{"formula": "hexagonal Ti4InC2Sb", "sg": "P-6m2, No. 187", "xc": "r2SCAN", "Sb-site V_zz [×10²¹ V/m²]": -26.4, "EFG asymmetry parameter η at the Sb site": 0.00, "abs(C_Q) for Sb [MHz]": 346, "highest Sb NQR frequency [MHz]": 104}
{"formula": "monoclinic Sr-Ag-Au compound Sr5AgAu", "sg": "P2_1/m, No. 11", "xc": "r2SCAN", "Ag-site V_zz [×10²¹ V/m²]": -4.52, "EFG asymmetry parameter η at the Ag site": 0.16}
{"formula": "MnTeSe4", "sg": "C2/m", "xc": "r²SCAN+rVV10", "Mn-site V_zz [×10²¹ V/m²]": 0.73, "EFG asymmetry parameter η at the Mn site": 0.41, "abs(C_Q) for Mn [MHz]": 5.84, "highest Mn NQR frequency [MHz]": 1.70, "Te-site V_zz [×10²¹ V/m²]": 6.40, "EFG asymmetry parameter η at the Te site": 0.16}
{"formula": "monoclinic cesium thallium indium chloride Cs3Tl2InCl6", "sg": "C2/m, No. 12", "xc": "r²SCAN+rVV10", "Tl-site V_zz [×10²¹ V/m²]": 3.29, "EFG asymmetry parameter η at the Tl site": 0.00, "In-site V_zz [×10²¹ V/m²]": 1.12, "EFG asymmetry parameter η at the In site": 0.00, "abs(C_Q) for In [MHz]": 20.8, "highest In NQR frequency [MHz]": 3.47}
{"formula": "tetragonal cesium rubidium manganese chloride Cs2RbMn2Cl7", "sg": "I4/mmm, No. 139", "xc": "r²SCAN+U+rVV10", "Cs-site V_zz [×10²¹ V/m²]": -0.52, "EFG asymmetry parameter η at the Cs site": 0.00, "abs(C_Q) for Cs [MHz]": 0.043, "highest Cs NQR frequency [MHz]": 0.009, "Rb-site V_zz [×10²¹ V/m²]": 0.34, "EFG asymmetry parameter η at the Rb site": 0.00}
{"formula": "monoclinic ordered Hg0.5Cd0.5O", "sg": "C2/m, No. 12", "xc": "r2SCAN", "Cd-site V_zz [×10²¹ V/m²]": 4.62, "EFG asymmetry parameter η at the Cd site": 0.53, "O-site V_zz [×10²¹ V/m²]": 12.0, "EFG asymmetry parameter η at the O site": 0.02, "abs(C_Q) for O [MHz]": 7.40, "highest O NQR frequency [MHz]": 2.22}
{"formula": "monoclinic La-Ag-Ga compound La6Ag3Ga", "sg": "P2_1/m, No. 11", "xc": "r2SCAN", "Ga-site V_zz [×10²¹ V/m²]": -2.47, "EFG asymmetry parameter η at the Ga site": 0.68, "abs(C_Q) for Ga [MHz]": 10.2, "highest Ga NQR frequency [MHz]": 5.48}
{"formula": "monoclinic La-Ru-Zn compound La2RuZn2", "sg": "C2/m, No. 12", "xc": "r2SCAN", "Ru-site V_zz [×10²¹ V/m²]": -10.9, "EFG asymmetry parameter η at the Ru site": 0.19, "abs(C_Q) for Ru [MHz]": 121, "highest Ru NQR frequency [MHz]": 36.1}
{"formula": "cubic gallium chromium sulfide GaCr4S8", "sg": "F-43m, No. 216", "xc": "r2SCAN", "Ga-site V_zz [×10²¹ V/m²]": 0.00, "Cr-site V_zz [×10²¹ V/m²]": -0.30, "EFG asymmetry parameter η at the Cr site": 0.00, "abs(C_Q) for Cr [MHz]": 1.09, "highest Cr NQR frequency [MHz]": 0.544}
{"formula": "trigonal lead neptunium osmium oxide PbNpOsO6", "sg": "P-31c, No. 163", "xc": "r²SCAN+U", "Pb-site V_zz [×10²¹ V/m²]": -8.64, "EFG asymmetry parameter η at the Pb site": 0.74, "O-site V_zz [×10²¹ V/m²]": 6.03, "EFG asymmetry parameter η at the O site": 0.67, "abs(C_Q) for O [MHz]": 3.73, "highest O NQR frequency [MHz]": 1.04}
{"formula": "rhombohedral Sr6YAl(BO3)6", "sg": "R-3, No. 148", "xc": "r2SCAN", "Al-site V_zz [×10²¹ V/m²]": 0.015, "EFG asymmetry parameter η at the Al site": 0.00, "abs(C_Q) for Al [MHz]": 0.053, "highest Al NQR frequency [MHz]": 0.016, "B-site V_zz [×10²¹ V/m²]": 2.67, "EFG asymmetry parameter η at the B site": 0.19}
{"formula": "Y3Mg3PdZn2", "sg": "P-62m", "xc": "r2SCAN", "Y-site V_zz [×10²¹ V/m²]": -2.96, "EFG asymmetry parameter η at the Y site": 0.81, "Mg-site V_zz [×10²¹ V/m²]": 0.28, "EFG asymmetry parameter η at the Mg site": 0.76, "abs(C_Q) for Mg [MHz]": 1.36, "highest Mg NQR frequency [MHz]": 0.374}